First-principles data

Formula  Case  Theory  Remark  Result
H<sub>2</sub>O* dissociation to OH* + H* at the (10-15) surface of ruthenium  -  optB88-vdW//rev-vdW-DF2  not checked against measurements  ΔE<sub>r</sub> (each adsorbed species calculated separately) -0.84 eV
Ge (Fd-3m) with Sn on 0.463% of the Ge sites (2.0×10²⁰ cm⁻³)  periodic array of neutral dopants, at the undoped r2SCAN lattice, no spin-orbit coupling, conduction band edge taken at L  r2SCAN meta-GGA  not checked against measurements; the band edge that is followed isn't the host's outermost in this method  calculated band gap of the pristine host 0.448 eV
N/HfN(100) adlayer system with atomic N on the mixed Hf/N termination  A = 1.03 nm²  RPBE//rev-vdW-DF2  not checked against measurements; the program warned about an electronic state  E<sub>f</sub> per adsorbate at 1.0 nm⁻² (average, referenced to N<sub>2</sub>(g)) 0.61 eV
Si(110):H, one H on each top Si atom, after substituting Br for 9.6 H per nm²  removal of one surface atom as SiBr2(g), cell area 1.25 nm²  RPBE//r2SCAN+rVV10  not checked against measurements; a rebuilt layer, which a real surface needn't reach; an upper bound  ΔE<sub>rem</sub> (minimum over sites found, any ligands supplied by the surface) 2.11 eV